compound  system  theory  remark  result
CH3-functionalized a-SiO2 with 4.1 Si-CH3 sites per nm²  C atom (in a molecule with no bond to the surface; bonded to 3 H and N; one of 8 alike) of intact adsorbed Zr(NMe2)4, θ = 0.69 nm⁻²  r2SCAN on r2SCAN+rVV10 geometries  one small patch, and a learned potential made the glass  initial-state Bader charge of C (no core hole) 0.42 e; final-state Bader charge of C, including the core-hole charge -0.74 e; adsorbate Bader electron gain in the core-hole state (overstates charge transfer) 0.03; spread of initial-state C 1s binding-energy shifts over like sites (maximum minus minimum) 0.31 eV
bare Ru(0001)  C atom (bonded to 3 H and C; one of 2 alike) of intact adsorbed SiMe3(NEt2), coverage 0.99 per nm²  r2SCAN on r2SCAN+rVV10 geometries  the hole is probably overscreened in this small cell; a charge-transfer final state, so the main line may lie higher  final-state Bader charge of C, including the core-hole charge -1.09 e; adsorbate Bader electron gain in the core-hole state (overstates charge transfer) 0.45